[CCSD(T)//ωB97X-D3(BJ)] gas-phase ion-pair dissociation e⁻ + SOF3 → SOF2⁺ + F⁻ + e⁻ (remark: not checked against measurements): thermochemical threshold energy at 0 K = 9.70 eV